Simulation summary

| formula | case | method | remark | result |
|---|---|---|---|---|
| amorphous In-Ga-O with In:Ga = 1:1 | O atom (bonded to 4 In; 2.49 Å from the defect) at an O vacancy holding two H (charge +2; as one H on metal and a hydroxyl; the missing O was bonded to 2 In and 1 Ga; nearest metals Ga at 1.9 Å, In at 2.3 Å, In at 2.3 Å, Ga at 3.6 Å and In at 3.7 Å) | LAK on r²SCAN geometries | such values missed their lab check; a learned potential made the glass | ¹⁷O QCC (C_Q) -1.67 MHz |
| amorphous In-Ga-O with In:Ga = 1:2 | O atom (bonded to 2 In and 1 Ga; 3.25 Å from the defect) at an O vacancy (charge +2; the missing O was bonded to 4 In; nearest metals In at 2.0 Å, In at 2.2 Å, In at 2.5 Å, Ga at 3.2 Å and In at 3.5 Å) | r2SCAN | such values missed their lab check; a learned potential made the glass; includes a lasting rearrangement of the glass | ¹⁷O QCC (C_Q) 5.29 MHz; ηQ 0.48 |
| a-InGaZnO (In:Ga:Zn = 3:2:1) | O atom (bonded to 3 In; 2.71 Å from the defect) at interstitial H (charge +1; as a hydroxyl; nearest metals Zn at 2.4 Å, Ga at 2.5 Å, In at 2.6 Å, In at 2.9 Å and Ga at 3.0 Å) | LAK on r²SCAN geometries | such values missed their lab check; a learned potential made the glass | ¹⁷O QCC (C_Q) 4.97 MHz |
| low-density amorphous InGaZnO4 (5.24 g/cm³) | O atom (neighbours Ga at 1.87 Å (which has 4 O), Zn at 1.97 Å (3 O), In at 2.17 Å (5 O), Zn at 2.34 Å (3 O); 2.69 Å from the defect) at interstitial H (charge -1; as H on metal; nearest metals Zn at 1.6 Å, Zn at 1.8 Å, Zn at 3.3 Å, Ga at 3.4 Å and Ga at 3.7 Å) | HSE06 on r²SCAN geometries | such values missed their lab check; a learned potential made the glass; usually not the lowest form at this charge; the sign means little, as η is near 1 | ¹⁷O QCC (C_Q) 2.60 MHz; ηQ 0.87 |
| a-InGaZnO (In:Ga:Zn = 1:3:6) | O atom (bonded to 1 Ga and 2 Zn at 1.85 to 1.94 Å) (the higher in coupling of 2 such), defect-free, melt-quenched sample 3 | LAK on r²SCAN geometries | such values missed their lab check; a learned potential made the glass | ¹⁷O QCC (C_Q) 5.47 MHz |
| a-InGaZnO (In:Ga:Zn = 2:1:1) | O atom (bonded to 2 In and 1 Ga; 2.52 Å from the defect) at an O vacancy holding one H (charge +1; as H on metal; the missing O was bonded to 2 Ga and 1 Zn; nearest metals Ga at 1.8 Å, Zn at 1.9 Å, Ga at 2.6 Å, Ga at 2.7 Å and Ga at 3.7 Å) | HSE06 on r²SCAN geometries | such values missed their lab check; a learned potential made the glass | ¹⁷O QCC (C_Q) 5.54 MHz |
| a-InGaZnO (In:Ga:Zn = 2:2:1) | O atom (bonded to 2 Ga and 1 Zn at 1.83 to 1.94 Å), defect-free, melt-quenched sample 6 | r²SCAN with semicore states | such values missed their lab check; a learned potential made the glass | ¹⁷O QCC (C_Q) 5.65 MHz |
| amorphous In-Ga-Zn oxide (In:Ga:Zn = 5:1:3) | O atom (bonded to 2 In, 1 Ga and 1 Zn; 3.21 Å from the defect) at an O vacancy holding one H (charge +1; as H on metal; the missing O was bonded to 3 In and 1 Zn; nearest metals In at 1.9 Å, In at 2.5 Å, In at 2.5 Å, Zn at 2.6 Å and In at 3.3 Å) | LAK on r²SCAN geometries | such values missed their lab check; a learned potential made the glass; includes a lasting rearrangement of the glass | ¹⁷O QCC (C_Q) -1.34 MHz |
| a-InGaZnO (In:Ga:Zn = 1:2:1) | O atom (bonded to 2 In and 2 Ga; 3.20 Å from the defect) at an O vacancy holding one H (charge -1; as H on metal; the missing O was bonded to 1 In, 1 Ga and 1 Zn; nearest metals In at 2.0 Å, Zn at 2.1 Å, Ga at 2.6 Å, Ga at 3.2 Å and Zn at 3.5 Å) | r2SCAN | such values missed their lab check; a learned potential made the glass; metals trap two of the electrons, and in HSE06 such forms are almost never as stable as charge +1; includes a lasting rearrangement of the glass | ¹⁷O QCC (C_Q) 2.80 MHz; ηQ 0.55 |
| amorphous In-Zn oxide (In:Zn = 1:3) | O atom (bonded to 2 In and 2 Zn; 3.39 Å from the defect) at interstitial H (charge -1; as a hydroxyl; nearest metals In at 2.4 Å, Zn at 2.5 Å, Zn at 2.6 Å, Zn at 2.8 Å and Zn at 2.9 Å) | r2SCAN | such values missed their lab check; a learned potential made the glass; it may ionize in a larger cell; metals trap two of the electrons, and in HSE06 such forms are almost never as stable as charge +1; includes a lasting rearrangement of the glass | ¹⁷O QCC (C_Q) 1.59 MHz; ηQ 0.17 |
| amorphous Ga-Zn-O with Ga:Zn = 5:1 | O atom (bonded to 1 Ga and 2 Zn; 3.15 Å from the defect) at an O vacancy holding two H (charge +2; as one H on metal and a hydroxyl; the missing O was bonded to 3 Ga; nearest metals Ga at 1.8 Å, Ga at 1.9 Å, Ga at 2.2 Å, Ga at 3.4 Å and Ga at 3.7 Å) | r2SCAN | such values missed their lab check; a learned potential made the glass | ¹⁷O QCC (C_Q) 4.81 MHz; ηQ 0.77 |
| amorphous In-Ga-O with In:Ga = 1:5 | O atom (bonded to 3 Ga; 2.84 Å from the defect) at an O vacancy holding one H (charge +1; as H on metal; the missing O was bonded to 1 In and 2 Ga; nearest metals Ga at 1.8 Å, In at 2.2 Å, Ga at 2.3 Å, Ga at 3.4 Å and Ga at 3.7 Å) | r2SCAN | such values missed their lab check; a learned potential made the glass | ¹⁷O QCC (C_Q) 5.86 MHz; ηQ 0.27 |
| amorphous In-Zn-O with In:Zn = 1:5 | O atom (bonded to 1 In and 3 Zn; 3.80 Å from the defect) at an O vacancy holding two H (charge 0; as two H on metals; the missing O was bonded to 3 In; nearest metals In at 2.0 Å, In at 2.3 Å, In at 2.8 Å, Zn at 3.5 Å and Zn at 3.6 Å) | LAK on r²SCAN geometries | such values missed their lab check; a learned potential made the glass | ¹⁷O QCC (C_Q) -2.11 MHz |
| a-InGaZnO (In:Ga:Zn = 4:2:3) | O atom (bonded to 1 In, 2 Ga and 1 Zn; 3.23 Å from the defect) at an O vacancy (charge +2; the missing O was bonded to 2 In and 1 Ga; nearest metals In at 2.3 Å, In at 2.3 Å, Ga at 2.4 Å, Zn at 2.6 Å and Zn at 3.4 Å) | HSE06 on r²SCAN geometries | such values missed their lab check; a learned potential made the glass; the sign means little, as η is near 1 | ¹⁷O QCC (C_Q) -2.04 MHz |
| a-InGaZnO (In:Ga:Zn = 1:1:4) | O atom (bonded to 2 Ga and 2 Zn at 1.87 to 2.12 Å), defect-free, melt-quenched sample 2 | HSE06 on r²SCAN geometries | such values missed their lab check; a learned potential made the glass | ¹⁷O QCC (C_Q) 2.97 MHz |
| a-InGaZnO (In:Ga:Zn = 1:3:2) | O atom (bonded to 2 In, 1 Ga and 1 Zn; 3.51 Å from the defect) at interstitial H (charge -1; as H on metal; nearest metals In at 1.7 Å, Zn at 1.9 Å, Ga at 2.3 Å, Ga at 2.9 Å and In at 3.3 Å) | r2SCAN | such values missed their lab check; a learned potential made the glass; usually not the lowest form at this charge | ¹⁷O QCC (C_Q) -2.78 MHz; ηQ 0.27 |
| a-InGaZnO (In:Ga:Zn = 2:3:1) | O atom (bonded to 1 In and 2 Ga at 1.87 to 2.17 Å), defect-free, melt-quenched sample 1 | r2SCAN | such values missed their lab check; a learned potential made the glass | ¹⁷O QCC (C_Q) 4.21 MHz; ηQ 0.50 |
| amorphous In-Ga-O with In:Ga = 3:1 | O atom (bonded to 2 In and 1 Ga; 3.82 Å from the defect) at interstitial H (charge -1; as a hydroxyl; nearest metals In at 2.5 Å, In at 2.7 Å, In at 2.7 Å, In at 2.7 Å and In at 2.8 Å) | r2SCAN | such values missed their lab check; a learned potential made the glass; it may ionize in a larger cell; metals trap two of the electrons, and in HSE06 such forms are almost never as stable as charge +1 | ¹⁷O QCC (C_Q) 5.40 MHz; ηQ 0.32 |
| a-InGaZnO (In:Ga:Zn = 3:1:1) | O atom (bonded to 4 In at 2.12 to 2.41 Å), defect-free, melt-quenched sample 2 | HSE06 on r²SCAN geometries | such values missed their lab check; a learned potential made the glass | ¹⁷O QCC (C_Q) 3.43 MHz |
| a-InGaZnO (In:Ga:Zn = 4:1:1) | O atom (bonded to 2 In and 2 Zn; 3.40 Å from the defect) at an O vacancy (charge 0; the missing O was bonded to 3 In and 1 Ga; nearest metals Ga at 1.5 Å, In at 1.8 Å, In at 2.3 Å, In at 2.8 Å and In at 3.8 Å) | LAK on r²SCAN geometries | such values missed their lab check; a learned potential made the glass | ¹⁷O QCC (C_Q) 2.42 MHz |
| a-InGaZnO (In:Ga:Zn = 5:1:6) | O atom (neighbours Zn at 1.88 Å (which has 4 O), In at 2.02 Å (5 O), In at 2.12 Å (6 O); 3.77 Å from the defect) at an O vacancy holding one H (charge +1; as H on metal; the missing O was bonded to 1 In, 1 Ga and 2 Zn; nearest metals Zn at 1.9 Å, In at 2.0 Å, Ga at 2.9 Å, Zn at 3.5 Å and Zn at 3.6 Å) | LAK on r²SCAN geometries | such values missed their lab check; a learned potential made the glass; includes a lasting rearrangement of the glass; the sign means little, as η is near 1 | ¹⁷O QCC (C_Q) 3.79 MHz; ηQ 0.94 |
| amorphous In-Zn-O with In:Zn = 2:1 | O atom (bonded to 2 In and 2 Zn; 3.16 Å from the defect) at an O vacancy (charge +2; the missing O was bonded to 1 In and 3 Zn; nearest metals Zn at 2.0 Å, Zn at 2.0 Å, Zn at 2.3 Å, In at 2.7 Å and In at 3.3 Å) | HSE06 on r²SCAN geometries | such values missed their lab check; a learned potential made the glass | ¹⁷O QCC (C_Q) 0.93 MHz |
| a-InGaZnO (In:Ga:Zn = 2:1:2) | O atom (bonded to 1 In, 1 Ga and 1 Zn; 3.39 Å from the defect) at an O vacancy holding one H (charge +1; as H on metal; the missing O was bonded to 3 In; nearest metals In at 2.1 Å, In at 2.1 Å, In at 2.6 Å, In at 3.3 Å and Zn at 3.5 Å) | LAK on r²SCAN geometries | such values missed their lab check; a learned potential made the glass | ¹⁷O QCC (C_Q) 3.38 MHz |
| amorphous Ga2O3 | O atom (bonded to 3 Ga at 1.86 to 1.89 Å), defect-free, melt-quenched sample 4 | LAK on r²SCAN geometries | such values missed their lab check; a learned potential made the glass | ¹⁷O QCC (C_Q) 5.37 MHz |
| amorphous Ga-Zn-O with Ga:Zn = 2:1 | O atom (bonded to 2 Ga and 1 Zn at 1.85 to 1.94 Å), defect-free, melt-quenched sample 1 | LAK on r²SCAN geometries | such values missed their lab check; a learned potential made the glass | ¹⁷O QCC (C_Q) 5.31 MHz |
| amorphous In-Zn oxide (In:Zn = 1:1) | O atom (bonded to 2 In and 2 Zn at 1.95 to 2.28 Å), defect-free, quenched sample 4 | r2SCAN | such values missed their lab check; a learned potential made the glass; the sign means little, as η is near 1 | ¹⁷O QCC (C_Q) 1.84 MHz; ηQ 0.97 |
| amorphous Ga-Zn-O with Ga:Zn = 1:5 | O atom (bonded to 1 Ga and 3 Zn; 3.68 Å from the defect) at interstitial H (charge -1; as a hydroxyl; nearest metals Zn at 2.5 Å, Zn at 2.6 Å, Zn at 2.7 Å, Zn at 3.0 Å and Zn at 3.0 Å) | LAK on r²SCAN geometries | such values missed their lab check; a learned potential made the glass; it may ionize in a larger cell; metals trap two of the electrons, and in HSE06 such forms are almost never as stable as charge +1 | ¹⁷O QCC (C_Q) -2.61 MHz |
| amorphous Ga-Zn oxide (Ga:Zn = 1:1) | O atom (bonded to 2 Ga and 1 Zn at 1.82 to 1.93 Å), defect-free, quenched sample 1 | LAK on r²SCAN geometries | such values missed their lab check; a learned potential made the glass | ¹⁷O QCC (C_Q) 5.08 MHz |
| a-InGaZnO (In:Ga:Zn = 1:1:2) | O atom (bonded to 1 In, 1 Ga and 1 Zn; 3.31 Å from the defect) at interstitial H (charge -1; as H on metal; nearest metals Zn at 1.7 Å, In at 1.9 Å, Zn at 3.2 Å, Ga at 3.3 Å and Ga at 3.3 Å) | r2SCAN | such values missed their lab check; a learned potential made the glass; usually not the lowest form at this charge; the sign means little, as η is near 1 | ¹⁷O QCC (C_Q) 4.35 MHz; ηQ 0.91 |